First-principles data

Cd2ZnTe3 [Imm2], (010) surface, 13.5 Å film
functional: RPBE
ionization potential (IP): 5.1 eV